Simulation summary

When substitutional Pt in diamond-cubic Ge (at the measured lattice, charge -1, spin 1/2, about Cs symmetry, nucleus: Ge with 4 Ge at 2.44 to 2.45 Å, 4.02 Å from the atom with the most spin, mean of 2 alike) is calculated with r2SCAN on HSE06 geometries (remark: sensitive to the k-mesh; rough, as it's sensitive to the k-mesh; the isotropic part lacks core polarization), the a_iso(⁷³Ge) is -19.6 MHz and the ⁷³Ge anisotropic hf coupling A_aniso (A∥ = A_iso + 2A_aniso) is -2.25 MHz.